First-principles data

| Compound | Space group | System | Method | Remark | Result | lab value |
|---|---|---|---|---|---|---|
| hexagonal diamond Si | P63/mmc, #194 | biaxial ε∥ = -1%, (10-10) plane | SCC-DFTB (tight binding) | - | harmonic average of the effective mass of holes over crystal directions 0.221 m0; strain energy 2.744 meV per atom; average of the two in-plane principal stresses (tension taken as positive) -2.182 GPa | unstrained Si (Fd-3m): hole mass = 0.49 m_e (300 K) |
| YGaN2 | Cm, #8 | - | DFT (LDA) | doubtful | harmonic average of the effective mass of holes over crystal directions 1.595 m0 | - |
| ZnO | F-43m, #216 | - | DFT (PBEsol) | - | harmonic average of the effective mass of holes over crystal directions 0.336 m0 | ZnO (wurtzite, P63mc): hole mass = 0.59 m_e |
| defect chalcopyrite Ga2HgS4 | - | +1% uniaxial deformation along [001] | DFT (PBE) | - | harmonic average of the effective mass of holes over crystal directions 0.430 m0; strain energy 0.211 meV per atom; stress along the uniaxial loading direction (positive for tension) 0.322 GPa | - |